First-principles data

cyclo[C(CHCH)CCHCHCHCH]_ads → cyclo[C(CCH)CCHCHCHCH]_ads + H_ads at the ruthenium (10-15) surface by rev-vdW-DF2 => r(C···H) of the scissile bond in the transition structure 1.57 Å, absolute value of the transition-state imaginary frequency, frozen slab 829 cm⁻¹, net QTAIM charge on the adsorbate in the transition state -1.20 e, ΔZPE‡ (forward) -0.12 eV
monoclinic HfO2 (P21/c), P on Hf's site, net spin 0 μB at charge +1 and 1 μB at charge 0, in a metastable form at charge +1 by DFT-HSE06 (remark: one charge is never the lowest (negative U)) => mass-weighted lattice relaxation ΔQ between the +1 and 0 charge states 6.59 amu^½ Å, largest shift in atomic position between the relaxed +1 and 0 charge states 0.80 Å